Simulation summary

According to r2SCAN+rVV10, GaN(0001) with OH on three of every four top Ga atoms and H2O on the fourth, with adsorbed N2O (0.95 intact molecules per nm²) (remark: the slab has an unscreened polarization field; the surface is metastable, as it has a lower form) has a shortest hydrogen bond (O-H···N, from the surface's H to the acceptor) of 2.19 Å, a largest change in N-O bond length on adsorption of -0.004 Å and a largest change in N-N bond length on adsorption of -0.001 Å.